Calculated properties

[PBEsol+DMFT] YMn2Si2 (space group Fmmm, orthorhombic): largest paramagnetic-state d-shell local moment at long times = 2.121 μ_B, maximum equal-time d-shell moment = 2.723 μ_B
[r2SCAN+D3(BJ)] MgZn3Se3Te (space group Amm2, orthorhombic): directionally averaged hole effective mass (harmonic mean) = 0.293 mₑ
[r2SCAN+D3(BJ)-ATM] Mg3SSe2 (space group P3m1, trigonal): volume per atom = 24.7 Å³/atom
[r2SCAN+rVV10] HfZrPtS6 (space group P3m1, trigonal): theoretical minimum vertical band gap = 1.491 eV